r2SCAN+rVV10 gives an S atom (bonded to H and C, and to Si of the surface) of intact adsorbed EtSH on Si(100)-p(2×2) (clean, buckled dimers) (coverage 0.85 per nm²) (remark: at best metastable, as a reacted form is lower) a bond distance R(S–H) of 1.37 Å, a bond distance R(S–C) of 1.83 Å, a length of the S-Si bond to the substrate of 2.31 Å and a height h above the top non-H atom of the adsorbate-free slab of 1.7 Å.
r²SCAN gives wurtzite GaN with Lu on 8.33% of the cation sites ((0001) film at -2% biaxial strain, one quasi-random Ga44Lu4N48 cell) (remark: not checked against measurements) a unit-cell parameter a of 3.164 Å and a lattice parameter c of 5.281 Å.
HSE06 on r2SCAN+rVV10 geometries gives a freestanding (-111)-oriented monoclinic ZrO₂ (P21/c) thin film with a thickness of 2 cation layers (bare) (remark: this method missed its lab check; the k-mesh can miss a band edge) an ionisation energy from the bulk band edge (mean of both faces) of 7.67 eV.
r²SCAN gives a Hᵢ-V_In pair in monoclinic ZnGaInO₄ (P2/m) (Ga and Zn ordered in rows, charge -2, Cs symmetry, atom: the defect's H, with 1 O as neighbours) an Einstein wavenumber ν̃_E in the stiffest direction with the remaining atoms held fixed of 3485 1/cm, a middle principal Einstein frequency of the atom with the rest of the lattice held fixed of 805 1/cm and a single-atom vibrational frequency in the softest direction with all other atoms frozen of 795 1/cm.
r2SCAN+rVV10 predicts that single Al atom on freestanding pristine monolayer 1H-MoTe₂ (remark: not checked against measurements) has a ΔE‡ for passage through the sheet from the most stable site of 2.00 eV.
ωB97M-V/SMD//B3LYP-D4 gives the aqueous cleavage of the Si-Cl bond of Si(SiH3)3-Cl (a cluster model of silicon after a halogen's etch) by HF (3 further explicit waters, etchant at 1 mol/L, associative path) (remark: this method missed its lab check; no saddle was found, so a constrained structure stands in for it) an electronic energy of the silicon–chlorine bond cleavage transition state (TS2) referenced to the infinitely separated reactants of 8.3 kJ mol⁻¹.
r2SCAN + Boltzmann transport gives D513 Ni2Al3(11-20) under a thin melt-quenched Al2O3 layer (layer of 52 atoms per nm², mean of 2 samples, 135 Å² surface cell) (remark: this method missed its lab check on pure metals; a learned potential made the layer) a diffusivity of surface scattering, 1 - p (0 if perfectly specular) of 0.742, a Δρ·d per surface, thick-film limit, averaged over current directions of 22.56 μΩ cm nm, a Δρ·d per surface, thick-film limit, I ∥ [0001] of 26.13 μΩ cm nm and a Δρ·d per surface, thick-film limit, I ∥ [1-100] of 18.98 μΩ cm nm.
r2SCAN+rVV10 predicts that a surface O atom (bonded to H and Si, and to Hf of the adsorbate; level with the adsorbate-free surface's top heavy atom) beside the adsorbed product of the step Hf-O-H* + Ti(OMe)4 → Hf-O-Ti(OMe)3* + MeOH (earlier: HfCl4 binds at O-H and loses Cl as HCl, then H2O replaces the grafted group's Cl with OH, releasing HCl (three times)) on α-cristobalite SiO₂(101) slab with single (Q3) silanols at a coverage of 4.9 nm⁻² (coverage 0.61 per nm²) (remark: the product may have lower forms) has a bond distance R(O–H) of 0.97 Å, a bond distance R(O–Si) of 1.67 Å and an interatomic distance of the O-Hf bond (substrate to adsorbate) of 2.42 Å.
RPBE on rescaled PBEsol geometries gives the crystal surface cut parallel to the (3 -1 1) plane of cubic Cu (Fm-3m) (unreconstructed, vicinal to (100)) (remark: not checked against measurements) a WF of 4.2 eV.
r2SCAN+rVV10 predicts that the reaction MoO2Cl2 → MoO2Cl* + Cl* at a full inhibitor layer of aniline (bound by aniline + OH* → C6H6N* + H2O; 4.2 per nm²) on amorphous HfO₂ with 6.7 OH/nm² (1.19 nm² cell) (remark: not checked against measurements; an unconfirmed saddle; one patch of a glass that a learned potential made) has an energy of the transition state with respect to the separated reactants of 0.77 eV, an activation barrier from the adsorbed state of 1.28 eV and a shift of the transition-state energy by the inhibitor, inhibited less uninhibited surface, each at its best site of 2.51 eV.
r2SCAN+rVV10 predicts that a coherent epitaxial Mg layer on clean TiN(100) (remark: this method missed its lab check on wetting) has a formation energy per atom of monolayer 1 relative to the unstrained bulk metal (negative = wetting) of -0.03 eV, a ΔE per atom for adding monolayer 2 from unstrained bulk metal of 0.07 eV, a ΔE per atom for adding monolayer 3 from unstrained bulk metal of 0.07 eV, a difference in surface energy between the 1 ML-covered and clean substrate, film atoms referenced to the bulk metal of -0.06 J/m2 and an Eb per atom at 1 ML vs. free atoms (positive = bound) of 1.85 eV.
r2SCAN on PBEsol geometries gives aluminum atoms randomly occupying lutetium lattice sites in cubic LuAl₂ (Fd-3m) (5.9 per 100 lattice sites, or 18% of the Lu sites) a density of states at the Fermi level of 0.50 states/(eV atom).
a collision-limit estimate on PBE0-D3(BJ) gives the gas-phase reaction ZrCp(NH2)3 → ZrCp(NH2)2 + NH2 (remark: not checked against measurements) a log10 of an upper bound on the high-pressure rate constant in s⁻¹ at 200 °C of -23.3, a log10 of an upper bound on the high-pressure rate constant in s⁻¹ at 300 °C of -16.0 and a log10 of an upper bound on the high-pressure rate constant in s⁻¹ at 400 °C of -10.9.
HSE06 predicts that Sn_Pb in tetragonal TiPbO₃ (with the pure elements as reservoirs) (remark: not checked against measurements) has a midgap formation energy of 0.18 eV, a favored charge state for the Fermi level at the gap center of 0.00 e, a defect formation energy of the +2 charge state for EF at the valence band edge of -1.85 eV and a defect formation energy of the 0 charge state for EF at the valence band edge of 0.18 eV.
HSE06+D3(BJ)//r2SCAN+rVV10 gives Mo_6 on clean GaN(10-10) (unreacted with the surface) (remark: the same calculation in r2SCAN+rVV10 missed its lab check; a larger cell may hold a lower, longer shape; the program warned about an electronic state; the flat form isn't level) an energy of the heaped or upright form less the flat-lying form of 0.85 eV.
r2SCAN-D4/SMD//B3LYP-D4 gives Si–O bond cleavage in Si(OSiH₃)₂F-OSiH₃ (a cluster model of SiO₂) by OH⁻ in aqueous solution (3 further explicit waters, etchant at 1 mol/L, associative path) (remark: this method missed its lab check; no saddle was found, so a constrained structure stands in for it) a Gibbs free energy of the first transition state (Si-O bond formation) relative to the separated reactants at 25 °C of 39.3 kJ mol⁻¹.